Calculated properties

Task: estimate the SCAN result for cubic Al-Co compound AlCo₃ (Pm3̄m) (ε_biax = -1.5% in the (001) plane).
Answer: density of states within about 0.2 eV of the Fermi energy 0.410 states/eV per atom, Fermi-surface average of vF 3.145 10⁵ m/s, electron spin polarization in an energy window around EF -23.79 %, highest spin moment of any atom 1.511 μ_B, strain energy Es 3.295 meV atom⁻¹ and direction-averaged in-plane stress σip (positive for tension) -2.992 GPa

Task: estimate the r2SCAN meta-GGA result for rhombohedral gold copper antimonide Au₂CuSb₄ (R3̄m).
Answer: V/N 23.6 Å³ per atom

Q: What does DD-r2SCANH give for Al5InP2As4 (P3m1) (+2% uniaxial strain along [1-100])?
A: The calculated min. direct gap is 2.130 eV.

Task: estimate the HISS result for orthorhombic Ru-Ag-Cu compound Ru₂AgCu₃ (Amm2) (ε_[001] = -1.5%, uniaxial).
Answer: V/N 13.4 Å³ per atom

Task: estimate the vdW-DF2 result for hexagonal palladium hafnium germanide Pd₆HfGe₄ (P6̄m2).
Answer: density of states within about 0.4 eV of the Fermi energy 0.466 states/eV per atom

Q: What does DFT-LDA give for trigonal Ca₂TeF₂ (P3̄m1) (ε_biax = -1.5% in the (112̄0) plane) (remark: doubtful)?
A: The hole eff. mass (directional harmonic avg.) is 0.549 m₀.

Q: What does HISS give for monoclinic hafnium zirconium oxide Hf₂ZrO (Cc)?
A: The density of states within about 0.2 eV of the Fermi energy is 0.202 states/eV per atom.

Q: What does GFN1-xTB (tight binding) give for Al2GaP2As (I4mm)?
A: The lowest zone-centre optic mode frequency (negative when imaginary) is 63.90 cm^-1.

Q: What does GW (G0W0 from r2SCAN) give for trigonal cesium lithium zirconium fluoride CsLiZrF₆ (P312) (ε_biax = -1.5% in the (0001) plane)?
A: The calculated min. direct gap is 10.73 eV.

Task: estimate the DFT (PBEsol) result for monoclinic Na₆AsPS₈ (Pm) (ε_[001] = -2%, uniaxial).
Answer: calculated min. direct gap 2.199 eV

Q: What does r2SCAN+D3(BJ) give for LaZn3O4 (Pm-3n)?
A: The formation enthalpy is -1.87 eV atom⁻¹.

Q: What does HSE06 hybrid DFT give for Y3As2Bi (P-3m1) (P-3m1 order with 17% unlike pairs) (remark: doubtful: it includes the strain energy of another functional's geometry)?
A: The formation enthalpy is -1.58 eV atom⁻¹.

Task: estimate the HSE06 hybrid DFT result for trigonal Mg-La-Ni-Ga compound MgLaNi₂Ga₂ (P3̄m1) (remark: doubtful: it includes the strain energy of another functional's geometry).
Answer: formation enthalpy -0.52 eV atom⁻¹

Q: What does r2SCAN meta-GGA give for monoclinic Ba₄Al₂Ge₂AsP (Pm) (remark: doubtful: two programs disagree under PBEsol)?
A: The a is 8.014 Å.

Q: What does r2SCAN meta-GGA give for Sr6CSeCl6 (P4/mmm) (on the lattice of Sr6CTeCl6)?
A: The compression modulus is 28 GPa.

Task: estimate the rVV10 result for triclinic C₇H₇N₅O₂S (P1̄) (under 3 GPa pressure) (remark: without LO-TO splitting).
Answer: ω_max(Γ) 3460 cm^-1

Task: estimate the DFT (PBEsol) result for Sn2Ge3Se5 (Immm) (+3% biaxial strain in the (001) plane).
Answer: V/N 24.3 Å³ per atom

Q: What does r2SCAN meta-GGA give for monoclinic Pb₅SnS₅Se (Pm) (ε_[100] = +2%, uniaxial)?
A: The calculated min. direct gap is 0.369 eV.

Task: estimate the PET-OMat-S (machine-learned potential) result for tetragonal Sn₂GeSiN₄ (I4̄2m) (remark: without LO-TO splitting).
Answer: ω_max(Γ) 716 cm^-1

Q: What does DFT (PBEsol) give for trigonal Be₄Zn₂Se₅Te (P3m1) (ε_biax = +0.5% in the (0001) plane)?
A: The strain energy Es is 0.414 meV atom⁻¹ and the direction-averaged in-plane stress σip (positive for tension) is 0.743 GPa.

Task: estimate the LAK result for monoclinic NbSn₃S₅Se₃ (Cm).
Answer: density of states within about 0.4 eV of the Fermi energy 0.309 states/eV per atom

Task: estimate the PET-OMat-S (machine-learned potential) result for hexagonal silver lead vanadium oxide Ag₂PbVO₄ (P6̄m2).
Answer: V/N 16.6 Å³ per atom

Q: What does r2SCAN meta-GGA give for tetragonal Zr-Ti-V-Pd compound ZrTiV₂Pd₁₂ (I4/mmm) (remark: doubtful: the average over energy may be far from the value at the Fermi level itself, and can even change the other way)?
A: The electron spin polarization in an energy window around EF is 62.80 %.

Task: estimate the HSE06 hybrid DFT result for hexagonal Fe-Co-Ni compound FeCo₃Ni₃ (P6₃/m) (remark: doubtful: it includes the strain energy of another functional's geometry).
Answer: formation enthalpy -0.10 eV atom⁻¹